Simulation summary

With PBEsol, we obtain for InPd3 (Pm-3m) (-0.75% biaxial strain parallel to (111)) a lowest optical phonon at the zone centre (negative if imaginary) of 126.7 cm⁻¹. With LDA, we obtain for AgInSc2 (P4/mmm) (external pressure of 1 GPa) a lowest optical phonon at the zone centre (negative if imaginary) of 97.35 cm⁻¹. With PET-OMat-S (machine-learned potential), we obtain for Mn3Ga (Fm-3m) a lowest optical phonon at the zone centre (negative if imaginary) of 174.3 cm⁻¹. Calculations on Ti6O (P-31m) (+2% biaxial strain in the (11-20) plane) with HSE06 yield a lowest optical phonon at the zone centre (negative if imaginary) of 166.2 cm⁻¹. Calculations on BiLaLi2Te4 (P2/m) (in the Li2YBiTe4 lattice) with PBEsol yield a lowest optical phonon at the zone centre (negative if imaginary) of 32.29 cm⁻¹, a mean electronic relative permittivity of 13.07 and a long-wavelength refractive index (mean over directions) of 3.616. Calculations on Li2InGaO4 (I-4) (at 6 GPa) with r²SCAN yield a lowest optical phonon at the zone centre (negative if imaginary) of 150.0 cm⁻¹. With MACE-MPA-0 (machine-learned potential), we obtain for AuNiSrZn2 (Cmcm) a lowest optical phonon at the zone centre (negative if imaginary) of 44.54 cm⁻¹. With PET-OMat-S (machine-learned potential), we obtain for Ga2MgN4Sn (I-42m) a lowest optical phonon at the zone centre (negative if imaginary) of 168.2 cm⁻¹.